- C at the coincidence interface of Mo(110) with two sheets of graphene, one solute atom per 1.12 nm², matched at 16:22 surface cells, rotated by 6.2°, graphene strained by -0.1% and -2.6%: r2SCAN+rVV10 (remark: not checked against measurements; an idealized interface, with no sites tried inside the graphene; may not be fully relaxed) free-surface segregation energy from an interstitial site in bulk Mo (negative if bound) (solute on the graphene fracture surface) 4.66 eV